1. tetragonal La8Sb5Te in I-4, point defect Mo_Sb (site 2 of 2), 1 of 10 replaced: DFT-PBEsol ΔE_sub 4.36 eV
2. monoclinic GeO4Sr2 in P2_1/c, point defect Ru_Ge, 1 of 4 replaced: MN12-SX (remark: doubtful) computed largest spacing between adjacent energy levels near the Fermi level 3.002 eV